Compound; Symmetry; Functional; Lowest optical phonon frequency at Γ (imaginary shown as negative) [1/cm]
Ga2AlBP4; Amm2; DFT (r2SCAN); 90.36